Simulation summary

We ran HSE06 on Te incorporated on the Mg sublattice (Te_{Mg}) (site 2 of 2) in Mg3V2O8 (space group Cmce, No. 64) (1-in-6 replacement) and found that its calculated occupied-unoccupied gap is 1.250 eV, its M_tot per cell is 2 μ_B and its largest on-site spin moment is 0.757 μ_B.
When a neutral vacant Zn site (Va_{Zn}) (site 3 of 5) in Sr2IrZn7 (space group P-4m2, No. 115) (30 atoms per supercell, pure elements as reference) is calculated with vdW-DF (remark: doubtful: it includes the strain energy of another functional's geometry), the ΔE_f is 1.15 eV.